Relaxed structures from a DFT study of an ordered monolayer of the phosphonic acid C11H26NO3P (R-PO(OH)2 → RPO3H* + ½ H2, R = 11-aminoundecyl) on bare Cu(100)

They can include metastable forms, forms that only their symmetry keeps from distorting, and reference structures, such as a clean host or a free molecule. Many lattices were held, and may come from another functional. Learned potentials proposed many of the starting structures, and made any amorphous part.

A slab (22 C, 24 Cu, 50 H, 2 N, 6 O and 2 P atoms), relaxed in rev-vdW-DF2 with the first 12 atoms held:
106
Lattice="5.035 0 0 0 7.5525 0 0 0 42" pbc="T T F"
Cu 1.259 1.259 1
Cu 3.776 1.259 1
Cu 1.259 3.776 1
Cu 3.776 3.776 1
Cu 1.259 6.294 1
Cu 3.776 6.294 1
Cu 0 0 2.78
Cu 2.518 0 2.78
Cu 0 2.518 2.78
Cu 2.518 2.518 2.78
Cu 0 5.035 2.78
Cu 2.518 5.035 2.78
Cu 1.261 1.278 4.634
Cu 3.796 1.278 4.621
Cu 1.25 3.776 4.641
Cu 3.746 3.776 4.64
Cu 1.259 6.277 4.633
Cu 3.796 6.277 4.62
Cu 2.58 0.002 6.345
Cu 0.093 -0.001 6.439
Cu 5.008 5.05 6.447
Cu 2.463 2.457 6.472
Cu 5.007 2.504 6.451
Cu 2.462 5.1 6.47
O 4.857 3.782 8.074
O 4.68 0.01 8.328
O 2.704 2.504 8.5
O 2.705 5.066 8.497
P 3.508 3.785 8.865
H 1.707 1.77 9.33
H 1.707 5.808 9.33
P 0.253 0.012 9.714
O 1.095 1.298 10.029
O 1.099 6.281 10.03
C 3.91 3.788 10.629
H 3.365 0.883 10.731
H 3.374 6.684 10.742
H 4.559 2.909 10.788
H 4.556 4.671 10.784
C 4.003 0.012 10.952
H 2.083 2.904 11.409
H 2.075 4.667 11.398
C 2.715 3.79 11.592
C 4.43 0.023 12.422
H 0.018 0.912 12.633
H 0.026 6.693 12.645
H 2.567 0.904 13.06
C 3.131 3.8 13.068
H 2.566 6.696 13.061
C 3.188 0.023 13.314
H 3.766 2.92 13.289
H 3.76 4.687 13.278
H 1.279 2.92 13.749
H 1.28 4.684 13.748
C 1.909 3.802 13.988
C 3.473 0.023 14.813
H 4.085 0.908 15.079
H 4.088 6.692 15.078
H 1.577 6.692 15.347
H 1.577 0.903 15.352
C 2.218 3.801 15.485
C 2.185 0.02 15.632
H 2.837 2.918 15.738
H 2.833 4.685 15.742
H 0.332 2.913 16.058
H 0.327 4.676 16.062
C 0.945 3.796 16.332
C 2.395 0.015 17.144
H 2.998 0.897 17.439
H 2.998 6.683 17.432
H 0.482 0.898 17.624
H 0.478 6.687 17.61
C 1.177 3.792 17.843
C 1.079 0.013 17.918
H 1.789 2.914 18.124
H 1.772 4.68 18.13
H 4.314 2.883 18.339
H 4.286 4.647 18.335
C 4.903 3.775 18.633
C 1.25 0 19.435
H 1.85 0.877 19.749
H 1.843 6.664 19.731
H 4.37 0.889 19.889
H 4.355 6.677 19.86
C 0.047 3.78 20.151
C 4.955 7.55 20.185
H 0.678 2.924 20.456
H 0.603 4.689 20.451
H 3.194 2.811 20.599
H 3.117 4.578 20.592
C 3.75 3.72 20.898
C 0.073 7.521 21.705
H 0.67 0.842 22.036
H 0.647 6.625 22.01
H 3.187 0.864 22.145
H 3.178 6.641 22.1
C 3.898 3.722 22.415
C 3.768 7.515 22.431
H 4.559 2.89 22.718
H 4.399 4.66 22.737
H 1.938 4.26 22.768
N 2.587 3.52 23.056
N 3.965 7.392 23.884
H 2.675 3.603 24.072
H 4.473 0.658 24.232
H 3.06 7.39 24.363

A slab (22 C, 24 Cu, 50 H, 2 N, 6 O and 2 P atoms), relaxed in rev-vdW-DF2 with the first 12 atoms held:
106
Lattice="5.035 0 0 0 7.5525 0 0 0 42" pbc="T T F"
Cu 1.259 1.259 1
Cu 3.776 1.259 1
Cu 1.259 3.776 1
Cu 3.776 3.776 1
Cu 1.259 6.294 1
Cu 3.776 6.294 1
Cu 0 0 2.78
Cu 2.518 0 2.78
Cu 0 2.518 2.78
Cu 2.518 2.518 2.78
Cu 0 5.035 2.78
Cu 2.518 5.035 2.78
Cu 1.267 1.261 4.626
Cu 3.755 1.258 4.624
Cu 1.279 3.775 4.644
Cu 1.255 6.29 4.617
Cu 3.785 6.29 4.619
Cu 3.757 3.782 4.65
Cu 2.519 0.034 6.413
Cu 5.003 0.049 6.393
Cu 5.027 2.519 6.363
Cu 2.537 5.022 6.444
Cu 5.029 4.971 6.438
Cu 2.511 2.518 6.567
O 2.409 6.368 8.029
O 0.177 0.025 8.381
O 0.284 5.053 8.444
O 2.445 2.005 8.544
P 1.048 6.359 8.783
H 0.012 1.33 9.021
H 4.098 4.63 9.12
O 4.837 2.254 9.449
P 3.321 2.63 9.611
O 3.294 4.194 9.634
C 1.344 6.463 10.557
H 1.801 7.453 10.72
H 2.095 5.697 10.805
H 4.357 7.045 11.063
H 4.66 5.318 11.21
C 2.952 2.209 11.338
C 0.075 6.307 11.396
H 3.173 1.137 11.48
H 0.838 1.862 11.646
H 1.275 3.566 11.636
H 3.763 2.747 11.863
C 1.611 2.572 11.982
C 0.323 6.464 12.895
H 0.825 7.429 13.1
H 1.025 5.679 13.238
H 3.526 5.449 13.428
H 3.387 7.205 13.377
C 1.724 2.555 13.512
C 4.06 6.384 13.694
H 2.222 1.617 13.83
H 2.399 3.372 13.836
H 4.763 1.842 13.938
H 4.909 3.604 13.934
C 0.39 2.675 14.246
C 4.249 6.444 15.207
H 4.88 5.595 15.535
H 4.812 7.358 15.477
H 2.343 5.528 15.657
H 2.311 7.291 15.661
C 0.534 2.662 15.77
C 2.924 6.42 15.966
H 1.104 1.762 16.075
H 1.149 3.525 16.091
H 3.625 1.814 16.191
H 3.656 3.578 16.205
C 4.232 2.684 16.51
C 3.086 6.417 17.484
H 3.683 5.535 17.787
H 3.679 7.3 17.794
H 1.149 5.546 17.901
C 4.373 2.669 18.034
H 1.171 7.31 17.953
C 1.756 6.411 18.234
H 4.972 1.788 18.338
H 2.459 1.752 18.436
H 2.425 3.515 18.449
H 4.956 3.553 18.36
C 3.03 2.643 18.763
C 1.921 6.364 19.752
H 2.467 5.441 20.028
H 2.569 7.202 20.075
H 4.961 5.62 20.174
C 3.149 2.627 20.288
H 0.083 7.377 20.293
C 0.603 6.427 20.52
H 1.252 1.644 20.622
H 3.78 1.775 20.605
H 3.687 3.537 20.625
H 1.168 3.406 20.692
C 1.791 2.538 20.982
C 0.797 6.314 22.037
H 1.192 5.306 22.272
H 1.577 7.027 22.357
C 1.879 2.465 22.503
H 3.825 6.102 22.491
H 2.513 1.61 22.796
H 4.473 0.028 22.884
H 4.992 3.083 22.922
H 2.389 3.377 22.887
N 4.654 6.57 22.866
N 0.543 2.259 23.089
H 0.612 2.163 24.106

A slab (22 C, 24 Cu, 50 H, 2 N, 6 O and 2 P atoms), relaxed in rev-vdW-DF2 with the first 12 atoms held:
106
Lattice="5.035 0 0 0 7.5525 0 0 0 42" pbc="T T F"
Cu 1.259 1.259 1
Cu 3.776 1.259 1
Cu 1.259 3.776 1
Cu 3.776 3.776 1
Cu 1.259 6.294 1
Cu 3.776 6.294 1
Cu 0 0 2.78
Cu 2.518 0 2.78
Cu 0 2.518 2.78
Cu 2.518 2.518 2.78
Cu 0 5.035 2.78
Cu 2.518 5.035 2.78
Cu 1.255 1.256 4.616
Cu 3.787 1.256 4.618
Cu 1.268 3.779 4.624
Cu 3.757 3.777 4.623
Cu 1.282 6.294 4.643
Cu 3.76 6.3 4.649
Cu 2.521 2.553 6.409
Cu 5.005 2.568 6.394
Cu 5.031 5.038 6.361
Cu 2.54 7.541 6.44
Cu 5.032 7.49 6.437
Cu 2.516 5.038 6.566
O 2.418 1.333 8.025
O 0.292 0.021 8.442
O 0.189 2.546 8.381
O 2.455 4.528 8.54
P 1.058 1.327 8.782
H 0.022 3.85 9.018
H 4.111 7.151 9.118
O 4.848 4.775 9.445
P 3.332 5.152 9.607
O 3.306 6.715 9.633
C 1.359 1.426 10.554
H 1.827 2.41 10.718
H 2.102 0.652 10.799
H 4.381 2.031 11.066
H 4.661 0.299 11.205
C 2.96 4.728 11.334
C 0.09 1.282 11.394
H 3.179 3.656 11.475
H 0.846 4.379 11.64
H 1.279 6.084 11.624
H 3.77 5.266 11.86
C 1.617 5.092 11.974
C 0.34 1.429 12.893
H 0.856 2.386 13.103
H 1.031 0.633 13.234
H 3.534 0.432 13.43
H 3.411 2.19 13.37
C 1.728 5.082 13.503
C 4.076 1.364 13.691
H 2.226 4.146 13.828
H 2.401 5.9 13.826
H 4.769 4.363 13.934
H 4.905 6.125 13.908
C 0.391 5.203 14.233
C 4.267 1.431 15.203
H 4.892 0.579 15.535
H 4.837 2.342 15.466
H 2.357 0.529 15.664
H 2.335 2.292 15.652
C 0.534 5.211 15.756
C 2.944 1.42 15.963
H 1.109 4.318 16.073
H 1.145 6.082 16.065
H 3.629 4.36 16.19
H 3.653 6.124 16.184
C 4.233 5.235 16.498
C 3.112 1.43 17.479
H 3.707 0.549 17.787
H 3.709 2.313 17.78
H 1.175 0.568 17.915
H 1.202 2.332 17.949
C 4.379 5.237 18.02
C 1.786 1.435 18.235
H 4.979 4.36 18.332
H 4.964 6.124 18.334
H 2.465 4.329 18.441
H 2.435 6.092 18.437
C 3.04 5.221 18.755
C 1.965 1.403 19.751
H 2.51 0.48 20.031
H 2.621 2.241 20.058
H 5.007 0.674 20.21
H 0.14 2.431 20.304
C 3.172 5.219 20.278
C 0.658 1.481 20.535
H 1.275 4.247 20.646
H 3.802 4.367 20.596
H 3.718 6.129 20.601
H 1.2 6.011 20.699
C 1.823 5.142 20.989
C 0.878 1.385 22.05
H 1.262 0.374 22.29
H 1.676 2.091 22.343
H 3.914 1.211 22.55
C 1.934 5.084 22.509
H 2.573 4.232 22.799
N 4.758 1.672 22.9
H 4.595 2.686 22.912
H 2.449 6.001 22.876
H 0.02 5.706 22.959
N 0.609 4.883 23.119
H 0.697 4.79 24.135

A slab (22 C, 24 Cu, 50 H, 2 N, 6 O and 2 P atoms), relaxed in rev-vdW-DF2 with the first 12 atoms held:
106
Lattice="-5.035 5.035 0 -2.5175 -5.035 0 0 0 42" pbc="T T F"
Cu -3.776 -1.259 1
Cu -1.259 -1.259 1
Cu -6.294 1.259 1
Cu -3.776 1.259 1
Cu -1.259 1.259 1
Cu -3.776 3.776 1
Cu -2.518 -2.517 2.78
Cu -5.035 0 2.78
Cu -2.518 0 2.78
Cu 0 0 2.78
Cu -5.035 2.518 2.78
Cu -2.518 2.518 2.78
Cu -3.793 -1.246 4.638
Cu -1.255 -1.242 4.624
Cu -6.292 1.242 4.597
Cu -1.278 1.24 4.631
Cu -3.75 1.251 4.642
Cu -6.284 -1.253 4.655
Cu -2.495 -2.549 6.337
Cu -5.032 2.583 6.364
Cu -4.991 -2.5 6.473
Cu -2.573 -0.099 6.508
Cu -5.07 0.011 6.461
Cu -0.017 0.005 6.481
O -5.025 1.46 7.994
O -2.63 -4.466 8.386
O -4.522 -2.716 8.419
O -2.5 -0.198 8.607
P -1.487 0.944 8.964
H -1.885 -1.436 9.134
H -3.198 2.782 9.218
P -5.236 1.984 9.419
O -1.51 -2.263 9.675
O -4.052 2.958 9.786
H -6.095 -0.018 10.28
H -4.329 0.022 10.283
C -5.231 0.606 10.553
C -1.455 1.192 10.77
H -3.139 -3.143 10.949
H -2.383 1.746 10.998
H -2.182 -0.727 11.469
H -0.427 -0.589 11.485
C -1.356 -0.028 11.687
C -5.242 0.957 12.043
H -6.162 1.519 12.29
H -4.397 1.628 12.288
H -5.986 -0.991 12.619
H -4.228 -0.851 12.666
C -5.163 -0.307 12.905
C -1.415 0.35 13.17
H -3.101 -3.996 13.419
H -2.346 0.914 13.373
H -2.166 -1.58 13.784
H -5.445 3.605 13.875
C -1.352 -0.883 14.072
C -5.226 -0.03 14.406
H -6.165 0.508 14.641
H -4.405 0.658 14.691
H -3.43 3.038 14.945
H -4.193 -1.826 15.038
C -5.143 -1.3 15.254
C -1.458 -0.586 15.567
H -2.408 -0.058 15.775
H -0.652 0.114 15.865
H -2.17 -2.557 16.103
H -5.454 2.666 16.219
C -1.376 -1.852 16.422
C -5.254 -1.042 16.757
H -6.209 -0.526 16.972
H -4.456 -0.339 17.07
H -3.432 2.009 17.264
H -4.201 -2.825 17.388
C -5.163 -2.318 17.594
C -1.506 -1.596 17.922
H -2.469 -1.091 18.129
H -0.72 -0.884 18.243
H -2.184 -3.589 18.439
H -5.472 1.67 18.576
C -6.443 2.167 18.767
C -5.301 -2.085 19.1
H -3.755 3.439 19.31
H -4.526 -1.369 19.437
H -3.422 0.932 19.525
H -1.689 1.192 19.718
C -2.675 1.658 19.908
C -1.561 -2.599 20.263
H -2.542 -2.124 20.45
H -5.839 3.183 20.573
H -7.207 0.436 20.835
H -5.468 0.724 20.98
C -6.456 1.192 21.14
C -2.878 1.824 21.414
H -3.882 2.246 21.612
H -3.384 -0.262 21.674
H -4.67 -2.479 21.822
H -1.697 0.122 22.018
C -2.732 0.489 22.159
C -6.63 1.505 22.622
H -2.622 -3.151 22.799
H -5.949 2.331 22.905
H -6.795 -0.49 23.127
N -6.285 0.338 23.451
N -3.056 0.477 23.582
H -4.077 0.493 23.708
H -2.648 1.281 24.066
H -6.576 0.49 24.42

A slab (22 C, 24 Cu, 50 H, 2 N, 6 O and 2 P atoms), relaxed in rev-vdW-DF2 with the first 12 atoms held:
106
Lattice="5.035 0 0 0 7.5525 0 0 0 42" pbc="T T F"
Cu 1.259 1.259 1
Cu 3.776 1.259 1
Cu 1.259 3.776 1
Cu 3.776 3.776 1
Cu 1.259 6.294 1
Cu 3.776 6.294 1
Cu 0 0 2.78
Cu 2.518 0 2.78
Cu 0 2.518 2.78
Cu 2.518 2.518 2.78
Cu 0 5.035 2.78
Cu 2.518 5.035 2.78
Cu 1.25 3.773 4.612
Cu 3.78 3.777 4.617
Cu 1.296 6.298 4.619
Cu 3.781 6.295 4.632
Cu 1.238 1.258 4.651
Cu 3.757 1.251 4.65
Cu 2.438 2.494 6.416
Cu 2.58 5.036 6.429
Cu 0.065 5.052 6.38
Cu 0 7.547 6.431
Cu 2.539 0.008 6.491
Cu 4.977 2.514 6.454
O 2.435 3.762 8.072
O 0.214 6.434 8.247
O 4.726 2.728 8.448
O 2.485 7.538 8.483
P 3.555 3.492 9.109
H 4.428 5.535 9.069
H 0.186 1.594 9.238
P 1.204 7.155 9.226
O 4.044 4.837 9.738
O 0.473 0.83 9.875
H 2.931 1.521 10.209
H 1.51 5.1 10.381
C 2.933 2.575 10.523
H 1.878 2.868 10.659
C 1.572 6.155 10.687
H 2.635 6.352 10.902
H 4.77 2.472 11.687
C 3.709 2.741 11.835
H 4.714 6.152 11.766
C 0.74 6.39 11.953
H 3.683 3.796 12.161
H 0.785 7.454 12.244
H 3.151 0.789 12.576
H 1.233 4.452 12.781
C 3.103 1.842 12.915
H 2.025 2.081 13.019
C 1.281 5.516 13.087
H 2.358 5.742 13.227
H 4.843 1.681 14.194
C 3.774 1.963 14.282
H 4.534 5.405 14.316
C 0.567 5.679 14.427
H 3.758 3.02 14.612
H 0.583 6.744 14.732
H 3.095 0.036 14.995
H 1.218 3.764 15.193
C 3.102 1.089 15.341
H 2.037 1.386 15.433
C 1.207 4.823 15.521
H 2.27 5.117 15.631
H 4.826 0.858 16.627
C 3.763 1.162 16.715
H 4.494 4.609 16.781
C 0.52 4.917 16.882
H 3.775 2.214 17.063
H 0.503 5.972 17.217
H 3.045 6.794 17.408
H 1.235 3.004 17.596
C 3.075 0.29 17.765
H 2.018 0.608 17.87
C 1.197 4.054 17.948
H 2.252 4.376 18.061
H 4.814 0.025 19.022
C 3.757 0.343 19.13
H 4.486 3.781 19.195
C 0.506 4.103 19.31
H 3.791 1.394 19.48
H 0.469 5.15 19.669
H 3.037 5.984 19.853
H 1.261 2.191 19.979
C 3.081 7.035 20.198
H 2.03 7.364 20.321
C 1.187 3.228 20.363
H 2.228 3.576 20.508
H 4.842 6.745 21.43
C 3.804 7.112 21.541
H 4.456 2.855 21.564
C 0.457 3.216 21.707
H 3.883 0.619 21.852
H 0.377 4.249 22.1
H 1.267 1.315 22.338
H 3.074 5.261 22.397
C 1.146 2.336 22.744
C 3.127 6.334 22.663
H 2.078 6.684 22.771
H 2.17 2.726 22.93
N 3.916 6.469 23.9
N 0.332 2.239 23.97
H 4.099 7.464 24.078
H 0.119 3.182 24.312
H 0.869 1.778 24.71
H 3.389 6.112 24.701

A slab (22 C, 28 Cu, 50 H, 2 N, 6 O and 2 P atoms), relaxed in rev-vdW-DF2 with the first 14 atoms held:
110
Lattice="-7.5525 2.5175 0 -2.5175 -5.035 0 0 0 42" pbc="T T F"
Cu -3.776 -3.776 1
Cu -8.811 -1.259 1
Cu -6.294 -1.259 1
Cu -3.776 -1.259 1
Cu -1.259 -1.259 1
Cu -6.294 1.259 1
Cu -3.776 1.259 1
Cu -7.553 -2.517 2.78
Cu -5.035 -2.518 2.78
Cu -2.518 -2.518 2.78
Cu -7.553 0 2.78
Cu -5.035 0 2.78
Cu -2.518 0 2.78
Cu 0 0 2.78
Cu -6.29 -3.769 4.623
Cu -3.766 -3.759 4.626
Cu -1.276 -1.269 4.645
Cu -6.3 1.253 4.615
Cu -6.3 -1.278 4.657
Cu -3.774 -1.264 4.658
Cu -8.794 -1.245 4.658
Cu -2.523 -5.029 6.347
Cu -5.032 -0.018 6.382
Cu -2.5 -0.008 6.442
Cu -7.591 -2.534 6.483
Cu -5.038 -2.486 6.47
Cu -2.527 -2.515 6.51
Cu -7.517 0.011 6.476
O -5.04 -3.815 8.113
O -7.55 -3.343 8.39
O -7.496 -0.111 8.436
O -2.479 -2.13 8.525
H -3.366 -1.03 9.146
P -3.741 1.182 9.068
H -8.528 -2.34 9.232
P -8.778 -0.15 9.262
O -3.944 -0.296 9.591
O -9.062 -1.644 9.746
H -5.78 -1.809 10.116
H -0.875 -0.64 10.361
C -5.963 -2.825 10.513
C -1.009 -1.669 10.741
H -3.897 -3.413 10.826
H -6.47 0.327 10.962
H -6.915 -2.782 11.074
H -1.948 -1.683 11.322
C -4.815 -3.27 11.425
C -7.36 0.453 11.606
H -2.537 0.781 11.87
H -4.274 -1.283 12.063
H -7.546 -0.529 12.08
H -9.364 -2.57 12.172
C -4.556 -2.245 12.532
C -7.069 1.506 12.676
H -2.557 -2.959 12.986
H -5.01 0.912 13.004
H -5.499 -2.049 13.079
H -0.428 -0.835 13.28
C -3.476 -2.668 13.53
C -5.914 1.134 13.605
H -2.829 -0.658 13.993
H -3.803 -3.58 14.067
H -7.84 -1.878 14.086
H -6.157 0.193 14.138
C -3.14 -1.571 14.541
C -8.111 -2.809 14.624
H -6.074 -3.431 15.017
H -1.131 -2.25 14.981
H -4.056 -1.287 15.095
H -9.025 -2.565 15.2
C -2.045 -1.959 15.535
C -6.988 -3.18 15.59
H -1.404 0.062 15.965
H -2.358 -2.864 16.092
H -6.387 -1.154 16.055
H -4.747 0.93 16.134
C -1.705 -0.845 16.526
C -6.668 -2.078 16.599
H -4.638 -2.711 17.009
H -7.236 1.02 16.952
H -2.617 -0.562 17.086
H -7.584 -1.823 17.167
C -8.15 1.298 17.511
C -5.553 -2.449 17.576
H -2.469 -4.237 17.942
H -4.931 -0.43 18.026
H -5.838 -3.369 18.123
H -8.449 0.388 18.068
C -0.265 -0.105 18.503
C -5.229 -1.343 18.579
H -3.218 -2.019 19.01
H -1.183 0.189 19.049
H -5.818 1.717 18.954
H -6.147 -1.068 19.134
C -6.727 2.032 19.504
C -4.127 -1.721 19.568
H -8.579 -0.983 19.863
H -3.496 0.307 19.941
H -7.04 1.151 20.098
H -4.427 -2.609 20.156
C -8.883 -1.872 20.462
C -3.773 -0.595 20.535
H -6.97 -2.482 20.947
H -2.222 -4.08 21.035
H -1.838 -1.16 20.986
H -4.662 -0.31 21.124
N -7.862 -2.31 21.421
N -2.728 -1.022 21.472
H -7.691 -1.589 22.126
H -2.567 -0.312 22.19

A slab (22 C, 28 Cu, 50 H, 2 N, 6 O and 2 P atoms), relaxed in rev-vdW-DF2 with the first 14 atoms held:
110
Lattice="-7.5525 2.5175 0 -2.5175 -5.035 0 0 0 42" pbc="T T F"
Cu -3.776 -3.776 1
Cu -8.811 -1.259 1
Cu -6.294 -1.259 1
Cu -3.776 -1.259 1
Cu -1.259 -1.259 1
Cu -6.294 1.259 1
Cu -3.776 1.259 1
Cu -7.553 -2.517 2.78
Cu -5.035 -2.518 2.78
Cu -2.518 -2.518 2.78
Cu -7.553 0 2.78
Cu -5.035 0 2.78
Cu -2.518 0 2.78
Cu 0 0 2.78
Cu -6.304 -3.766 4.63
Cu -6.288 -1.256 4.646
Cu -3.777 -1.279 4.629
Cu -1.256 -1.266 4.63
Cu -3.767 -3.776 4.652
Cu -8.825 -1.269 4.666
Cu -6.29 1.279 4.655
Cu -5.037 -2.528 6.435
Cu -7.504 0.009 6.392
Cu -2.543 -0.012 6.376
Cu -7.597 -2.488 6.477
Cu -2.504 -2.525 6.489
Cu -5.029 -0.021 6.451
Cu -0.049 -0.004 6.516
O -4.232 0.073 8.304
O -2.336 -2.323 8.478
O -0.865 -0.165 8.467
O -7.48 -2.486 8.584
O -7.341 0.095 8.717
H -4.345 -3.807 8.769
O -5.06 -3.088 8.768
H -7.418 -0.927 8.79
P -6.561 -3.634 9.025
P -1.13 -1.576 9.021
C -1.229 -1.48 10.824
H -4.314 -1.028 10.757
C -4.183 1.14 10.82
H -5.871 -0.227 10.923
H -8.5 -1.102 11.078
H -1.969 -0.703 11.084
H -5.678 -3.817 11.231
H -2.627 -3.093 11.166
H -7.259 -3.036 11.232
H -7.798 1.398 11.18
C -4.821 -0.185 11.262
C -1.601 -2.818 11.474
H -4.669 -2.493 12.836
C -4.736 -0.334 12.785
C -1.49 -2.782 12.998
H -6.292 -1.822 13.05
H -3.684 -0.188 13.101
H -8.869 -2.41 13.208
C -5.23 -1.674 13.327
H -8 -0.023 13.284
H -5.303 0.488 13.267
H -2.963 -4.316 13.409
H -2.113 -1.958 13.399
C -9.456 -1.581 13.653
C -5.077 -1.8 14.844
H -4.963 -3.96 14.885
H -4.019 -1.622 15.118
H -6.589 -3.322 15.152
C -9.267 -1.597 15.17
H -5.653 -0.992 15.339
H -6.597 1.287 15.327
C -5.522 -3.153 15.399
H -8.206 -1.387 15.408
H -2.296 -3.288 15.625
H -0.676 -0.605 15.59
C -7.16 2.112 15.808
C -5.322 -3.289 16.909
H -2.679 -0.414 16.926
H -4.258 -3.108 17.156
H -4.301 0.215 17.235
C -6.928 2.058 17.318
H -5.889 -2.489 17.427
H -6.777 -0.096 17.416
H -8.376 -2.781 17.53
C -3.23 0.385 17.463
H -8.4 0.525 17.738
H -2.456 -4.678 17.811
C -7.327 0.717 17.932
H -2.86 -1.94 18.964
C -3.001 0.232 18.967
H -1.935 0.415 19.203
H -4.486 -1.317 19.266
C -7.056 0.623 19.434
H -6.798 -1.524 19.471
C -3.416 -1.143 19.494
H -3.563 1.018 19.509
H -5.987 0.848 19.622
H -8.453 -0.992 19.829
C -7.386 -0.755 20.006
H -7.635 1.406 19.962
C -3.197 -1.309 20.994
H -2.121 -1.194 21.219
H -4.635 -2.754 21.347
N -3.616 -2.649 21.435
C -7.088 -0.878 21.496
H -3.715 -0.48 21.524
H -8.066 -2.681 21.673
H -6.065 -0.511 21.7
N -7.149 -2.289 21.915
H -7.785 -0.221 22.06
H -3.4 -2.783 22.426
H -7.057 -2.37 22.931

A slab (22 C, 28 Cu, 50 H, 2 N, 6 O and 2 P atoms), relaxed in rev-vdW-DF2 with the first 14 atoms held:
110
Lattice="-7.5525 2.5175 0 -2.5175 -5.035 0 0 0 42" pbc="T T F"
Cu -3.776 -3.776 1
Cu -8.811 -1.259 1
Cu -6.294 -1.259 1
Cu -3.776 -1.259 1
Cu -1.259 -1.259 1
Cu -6.294 1.259 1
Cu -3.776 1.259 1
Cu -7.553 -2.517 2.78
Cu -5.035 -2.518 2.78
Cu -2.518 -2.518 2.78
Cu -7.553 0 2.78
Cu -5.035 0 2.78
Cu -2.518 0 2.78
Cu 0 0 2.78
Cu -8.822 -1.267 4.627
Cu -6.282 -1.254 4.633
Cu -3.785 -1.258 4.639
Cu -1.241 -1.251 4.646
Cu -6.28 -3.771 4.651
Cu -3.793 -3.798 4.657
Cu -6.303 1.276 4.652
Cu -7.55 -2.49 6.417
Cu -2.519 -2.532 6.361
Cu -7.577 0.015 6.441
Cu -5.039 0.065 6.406
Cu -10.046 -2.498 6.539
Cu -5.005 -2.549 6.492
Cu -2.519 -0.056 6.482
O -7.366 -0.914 8.285
O -5.306 -2.454 8.48
O -2.616 -0.322 8.511
O -0.065 -0.084 8.525
O -5.073 0.094 8.649
H -4.037 -0.077 8.744
P -5.997 -1.186 8.958
H -8.36 -0.075 9.248
P -1.306 -0.453 9.33
O -1.229 -1.938 9.901
H -4.13 -3.458 10.434
H -8.258 -2.057 10.74
C -6.254 -1.222 10.738
C -3.934 -4.473 10.819
H -6.98 -3.263 10.833
H -6.566 -0.207 11.038
C -7.277 -2.266 11.202
H -5.268 -1.414 11.201
H -2.933 -4.452 11.287
H -3.38 -0.251 11.267
C -2.493 0.109 11.821
H -1.546 -1.79 12.289
H -5.353 -4.047 12.393
C -7.386 -2.276 12.73
C -2.05 -0.963 12.819
H -3.92 -2.036 12.945
H -5.318 0.65 12.862
H -6.74 1.689 12.966
H -7.81 -1.313 13.073
H -6.367 -2.318 13.164
C -5.688 1.599 13.293
H -1.303 -0.522 13.51
C -3.224 -1.512 13.63
H -3.8 -0.671 14.065
H -2.208 -3.29 14.342
H -4.617 -3.66 14.848
C -2.816 -2.461 14.754
C -5.622 1.509 14.819
H -6.177 -0.582 14.922
H -4.564 1.383 15.126
H -7.522 0.534 15.158
H -8.464 -2.565 15.26
C -6.457 0.371 15.409
C -4.005 -3.031 15.525
H -2.155 -1.921 15.461
H -4.664 -2.199 15.845
H -2.916 -4.66 16.455
C -3.6 -3.841 16.754
H -2.799 -0.118 16.874
C -6.305 0.228 16.925
H -7.002 -1.82 17.011
H -5.244 0.017 17.164
H -3.016 -3.191 17.435
H -8.251 -0.619 17.355
H -6.534 1.197 17.409
C -7.186 -0.863 17.537
C -2.271 0.616 17.515
H -5.519 -3.61 17.716
H -1.136 -0.833 18.667
C -1.888 -0.038 18.843
H -3.545 -1.437 18.986
C -6.947 -1.058 19.035
H -7.671 -3.101 19.134
H -5.887 -1.319 19.205
H -3.919 -4.313 19.485
H -8.895 -1.885 19.536
C -3.097 -0.613 19.575
H -7.104 -0.099 19.565
C -7.824 -2.143 19.664
H -3.876 0.168 19.654
H -2.117 -1.992 20.933
C -2.792 -1.116 20.981
C -7.516 -2.347 21.144
H -6.439 -2.559 21.263
H -2.246 -0.315 21.529
H -6.759 1.683 21.538
N -4.041 -1.526 21.638
H -7.713 -1.394 21.684
H -4.677 -0.719 21.683
N -5.755 1.546 21.696
H -3.865 -1.831 22.598
H -5.633 1.505 22.712
